At the PBE level, triclinic InGaAl2S5O [P1, #1] (+1.5% (001) biaxial strain) shows a calculated direct gap E<sub>g</sub>,dir of 1.338 eV.
At the PW91 level, CdHg<sub>5</sub>Te<sub>6</sub> [C2] shows a calculated direct gap E<sub>g</sub>,dir of 0.637 eV.